First-principles data

Task: estimate the r2SCAN result for the (001) sodium antimonite surface [C2/c, no. 15] (4.4 Å thick film).
Answer: electron affinity 2.13 eV

Q: What does PBEsol give for the (010) GeSc2SeTe3 surface [Imm2, no. 44] (8.6 Å thick film)?
A: The electron affinity is 4.07 eV.

Task: estimate the TPSS result for a two-dimensional crystal of hafnium diselenide.
Answer: electron affinity 4.97 eV

Q: What does PBEsol give for the (11-20) surface of indium gallium antimonide (InGaSb2) [P3m1, no. 156] (4.5 Å thick film)?
A: The electron affinity is 3.82 eV.